DFT results

| crystal | symmetry | functional | remark | E_mix (ref. NaScAg₂Cl₆ and NaScCu₂Cl₆, both R3) [meV per atom] |
|---|---|---|---|---|
| NaScCuAgCl₆ | R3, #146 | DFT-HSE06 | doubtful: the cell and its end members may not have kept one structure | 7.674 |